Simulation summary

r2SCAN meta-GGA gives V(Rh)-Au(Rh) in fcc Rh (in the lowest form on its migration path) (remark: the same calculation in PBEsol missed its lab check) a minimum principal component of the elastic dipole tensor (positive = expansive) of -3.3 eV, an intermediate eigenvalue of the elastic dipole tensor (positive for lattice expansion) of -2.3 eV and a largest eigenvalue of the defect force-dipole tensor (positive when the defect expands the lattice) of -1.7 eV.
r2SCAN meta-GGA predicts that Cr on Ti's site in anatase TiO2 (space group I41/amd) (in its lowest form at each charge) (remark: the supercell may bias an open shell's anisotropy; not checked against measurements) has a minimum principal component of the elastic dipole tensor, charge state -1, Fermi level at the valence band maximum (positive for expansion) of -2.9 eV, a middle eigenvalue of the elastic dipole tensor, charge state -1, EF at the valence band maximum (positive for lattice expansion) of 1.9 eV and a largest principal elastic dipole component, q = -1, Fermi level referenced to and set at the VBM (positive sign for lattice dilation) of 1.9 eV.
DD-r²SCAN predicts that a Pd(Al) center in α-Al2O3 (space group R-3c, #167) (in its lowest form at each charge) (remark: not checked against measurements) has a minimum principal component of the elastic dipole tensor, charge state +1, Fermi level at the valence band maximum (positive for expansion) of 5.9 eV, a middle eigenvalue of the elastic dipole tensor, charge state +1, EF at the valence band maximum (positive for lattice expansion) of 5.9 eV and a largest principal elastic dipole component, q = +1, Fermi level referenced to and set at the VBM (positive sign for lattice dilation) of 13.4 eV.
r2SCAN meta-GGA predicts that a Si(Cu) center in theta-Al2Cu (remark: not checked against measurements) has a minimum principal component of the elastic dipole tensor (positive = expansive) of 1.8 eV, an intermediate eigenvalue of the elastic dipole tensor (positive for lattice expansion) of 1.8 eV and a largest eigenvalue of the defect force-dipole tensor (positive when the defect expands the lattice) of 4.9 eV.
HSE06 hybrid DFT predicts that N on O's site in HfZrO4 (space group Pc) (an ordered alloy, in its lowest form at each charge) (remark: the supercell may bias an open shell's anisotropy; not checked against measurements) has a minimum principal component of the elastic dipole tensor, charge state +2, Fermi level at the valence band maximum (positive for expansion) of 4.3 eV, a middle eigenvalue of the elastic dipole tensor, charge state +2, EF at the valence band maximum (positive for lattice expansion) of 7.6 eV and a largest principal elastic dipole component, q = +2, Fermi level referenced to and set at the VBM (positive sign for lattice dilation) of 14.1 eV.
DD-r²SCAN predicts that O(N)-Li(Al) in wurtzite AlN (space group P6_3mc, #186) (in its lowest form at each charge) (remark: the spin is unsure; not checked against measurements) has a minimum principal component of the elastic dipole tensor, charge state +1, Fermi level at the valence band maximum (positive for expansion) of -0.8 eV, a middle eigenvalue of the elastic dipole tensor, charge state +1, EF at the valence band maximum (positive for lattice expansion) of 3.0 eV and a largest principal elastic dipole component, q = +1, Fermi level referenced to and set at the VBM (positive sign for lattice dilation) of 8.6 eV.
r2SCAN meta-GGA predicts that F on O's site next to Ti on Hf's site in HfO2 (space group Pca21) (in its lowest form at each charge) (remark: not checked against measurements) has a minimum principal component of the elastic dipole tensor, charge state +1, Fermi level at the valence band maximum (positive for expansion) of -10.2 eV, a middle eigenvalue of the elastic dipole tensor, charge state +1, EF at the valence band maximum (positive for lattice expansion) of -4.6 eV and a largest principal elastic dipole component, q = +1, Fermi level referenced to and set at the VBM (positive sign for lattice dilation) of -1.1 eV.
r2SCAN meta-GGA predicts that interstitial Na in monoclinic ZrO2 (space group P21/c) (in the lowest form on its migration path) (remark: a rival form or path lies close; not checked against measurements) has a minimum principal component of the elastic dipole tensor, charge state +1, Fermi level at the valence band maximum (positive for expansion) of 2.4 eV, a middle eigenvalue of the elastic dipole tensor, charge state +1, EF at the valence band maximum (positive for lattice expansion) of 10.5 eV and a largest principal elastic dipole component, q = +1, Fermi level referenced to and set at the VBM (positive sign for lattice dilation) of 13.4 eV.
DD-r²SCAN predicts that interstitial Mn in diamond-cubic Ge (space group Fd-3m) (in its lowest form at each charge) has a minimum principal component of the elastic dipole tensor, charge state +1, Fermi level at the valence band maximum (positive for expansion) of 4.1 eV, a middle eigenvalue of the elastic dipole tensor, charge state +1, EF at the valence band maximum (positive for lattice expansion) of 6.5 eV and a largest principal elastic dipole component, q = +1, Fermi level referenced to and set at the VBM (positive sign for lattice dilation) of 6.5 eV.
DFT (PBEsol) gives N on O's site next to a vacancy of O in rutile SnO2 (space group P42/mnm) (in the lowest form on its migration path) (remark: a rival form or path lies close; not checked against measurements) a minimum principal component of the elastic dipole tensor, charge state +1, Fermi level at the valence band maximum (positive for expansion) of -2.1 eV, a middle eigenvalue of the elastic dipole tensor, charge state +1, EF at the valence band maximum (positive for lattice expansion) of 6.1 eV and a largest principal elastic dipole component, q = +1, Fermi level referenced to and set at the VBM (positive sign for lattice dilation) of 7.7 eV.
DD-r²SCAN predicts that a Ni(La) center in A-type La2O3 (in its lowest form at each charge) (remark: the supercell may bias an open shell's anisotropy; not checked against measurements) has an algebraically smallest eigenvalue of Pij, the elastic dipole tensor, in the 0 charge state (positive if the crystal expands) of -9.4 eV, a middle principal value of the elastic dipole tensor Pij at q = 0 (positive = expands the crystal) of -9.3 eV and a largest eigenvalue of the defect force-dipole tensor at charge 0 (positive when the defect expands the lattice) of 0.8 eV.
r2SCAN meta-GGA predicts that a Ni(Si) center in 4H-CSi (in its lowest form at each charge) (remark: not checked against measurements) has an algebraically smallest eigenvalue of Pij, the elastic dipole tensor, in the 0 charge state (positive if the crystal expands) of -3.3 eV, a middle principal value of the elastic dipole tensor Pij at q = 0 (positive = expands the crystal) of 5.0 eV and a largest eigenvalue of the defect force-dipole tensor at charge 0 (positive when the defect expands the lattice) of 5.2 eV.
r2SCAN meta-GGA gives Ga(Si)-Ga(Si) in diamond cubic Si (space group Fd-3m, #227) (in its lowest form at each charge) (remark: the pair may not be bound) a minimum principal component of the elastic dipole tensor, charge state -2, Fermi level at the valence band maximum (positive for expansion) of 3.1 eV, a middle eigenvalue of the elastic dipole tensor, charge state -2, EF at the valence band maximum (positive for lattice expansion) of 3.4 eV and a largest principal elastic dipole component, q = -2, Fermi level referenced to and set at the VBM (positive sign for lattice dilation) of 3.4 eV.
DFT (PBEsol) gives a Ga(i) center in zircon-type HfO4Si (in the lowest form on its migration path) (remark: not checked against measurements) a minimum principal component of the elastic dipole tensor, charge state +1, Fermi level at the valence band maximum (positive for expansion) of 6.9 eV, a middle eigenvalue of the elastic dipole tensor, charge state +1, EF at the valence band maximum (positive for lattice expansion) of 16.6 eV and a largest principal elastic dipole component, q = +1, Fermi level referenced to and set at the VBM (positive sign for lattice dilation) of 22.0 eV.
DD-r²SCAN gives F(i)-F(N) in hexagonal GaN (in its lowest form at each charge) (remark: not checked against measurements) a minimum principal component of the elastic dipole tensor, charge state +1, Fermi level at the valence band maximum (positive for expansion) of 11.6 eV, a middle eigenvalue of the elastic dipole tensor, charge state +1, EF at the valence band maximum (positive for lattice expansion) of 15.5 eV and a largest principal elastic dipole component, q = +1, Fermi level referenced to and set at the VBM (positive sign for lattice dilation) of 22.3 eV.
DD-r²SCAN predicts that O on As's site next to interstitial H in zinc-blende GaAs (space group F-43m) (in its lowest form at each charge) has an algebraically smallest eigenvalue of Pij, the elastic dipole tensor, in the 0 charge state (positive if the crystal expands) of -12.2 eV, a middle principal value of the elastic dipole tensor Pij at q = 0 (positive = expands the crystal) of -12.2 eV and a largest eigenvalue of the defect force-dipole tensor at charge 0 (positive when the defect expands the lattice) of 6.7 eV.
r2SCAN meta-GGA gives a F(O) center in β-Ga2O3 (in its lowest form at each charge) (remark: not checked against measurements) a minimum principal component of the elastic dipole tensor, charge state +1, Fermi level at the valence band maximum (positive for expansion) of -0.3 eV, a middle eigenvalue of the elastic dipole tensor, charge state +1, EF at the valence band maximum (positive for lattice expansion) of 2.4 eV and a largest principal elastic dipole component, q = +1, Fermi level referenced to and set at the VBM (positive sign for lattice dilation) of 2.7 eV.
r2SCAN meta-GGA predicts that interstitial C in α-quartz SiO2 (space group P3221) (in its lowest form at each charge) (remark: the supercell may bias an open shell's anisotropy; not checked against measurements) has a minimum principal component of the elastic dipole tensor, charge state -1, Fermi level at the valence band maximum (positive for expansion) of -5.3 eV, a middle eigenvalue of the elastic dipole tensor, charge state -1, EF at the valence band maximum (positive for lattice expansion) of 3.3 eV and a largest principal elastic dipole component, q = -1, Fermi level referenced to and set at the VBM (positive sign for lattice dilation) of 8.1 eV.
HSE06 hybrid DFT gives an O(i) center in beta-N4Si3 (in its lowest form at each charge) (remark: not checked against measurements) an algebraically smallest eigenvalue of Pij, the elastic dipole tensor, in the 0 charge state (positive if the crystal expands) of -1.3 eV, a middle principal value of the elastic dipole tensor Pij at q = 0 (positive = expands the crystal) of 5.9 eV and a largest eigenvalue of the defect force-dipole tensor at charge 0 (positive when the defect expands the lattice) of 8.0 eV.
r2SCAN meta-GGA gives a V(O) center in cubic O3Y2 (in its lowest form at each charge) (remark: not checked against measurements) a minimum principal component of the elastic dipole tensor, charge state +2, Fermi level at the valence band maximum (positive for expansion) of 0.8 eV, a middle eigenvalue of the elastic dipole tensor, charge state +2, EF at the valence band maximum (positive for lattice expansion) of 3.3 eV and a largest principal elastic dipole component, q = +2, Fermi level referenced to and set at the VBM (positive sign for lattice dilation) of 5.0 eV.
r2SCAN meta-GGA gives V(Zn)-N(O) in monoclinic GaInO4Zn (space group P2/m, #10) (with its cations ordered, in its lowest form at each charge) (remark: the supercell may bias an open shell's anisotropy; not checked against measurements) a minimum principal component of the elastic dipole tensor, charge state -2, Fermi level at the valence band maximum (positive for expansion) of -4.6 eV, a middle eigenvalue of the elastic dipole tensor, charge state -2, EF at the valence band maximum (positive for lattice expansion) of 3.6 eV and a largest principal elastic dipole component, q = -2, Fermi level referenced to and set at the VBM (positive sign for lattice dilation) of 5.6 eV.
DD-r²SCAN predicts that S on C's site in C (space group Fd-3m) (in its lowest form at each charge) has an algebraically smallest eigenvalue of Pij, the elastic dipole tensor, in the 0 charge state (positive if the crystal expands) of 2.6 eV, a middle principal value of the elastic dipole tensor Pij at q = 0 (positive = expands the crystal) of 14.3 eV and a largest eigenvalue of the defect force-dipole tensor at charge 0 (positive when the defect expands the lattice) of 56.7 eV.
RPBE gives Fe on Mo's site in alpha-MoSi2 (space group I4/mmm) (remark: not checked against measurements) a minimum principal component of the elastic dipole tensor (positive = expansive) of -5.9 eV, an intermediate eigenvalue of the elastic dipole tensor (positive for lattice expansion) of -3.8 eV and a largest eigenvalue of the defect force-dipole tensor (positive when the defect expands the lattice) of -3.8 eV.
DD-r²SCAN predicts that a V(B) center in c-AsB (in its lowest form at each charge) (remark: the spin is unsure; not checked against measurements) has a minimum principal component of the elastic dipole tensor, charge state -1, Fermi level at the valence band maximum (positive for expansion) of -4.6 eV, a middle eigenvalue of the elastic dipole tensor, charge state -1, EF at the valence band maximum (positive for lattice expansion) of -4.6 eV and a largest principal elastic dipole component, q = -1, Fermi level referenced to and set at the VBM (positive sign for lattice dilation) of 5.1 eV.